DFT results

r²SCAN run on RbLiSnCl6 in P312, No. 149 (remark: without LO-TO splitting) finished: highest Γ-point phonon frequency = 320 1/cm
GGA-PBEsol run on V2B in I4/mcm, No. 140 finished: incompressibility = 258 GPa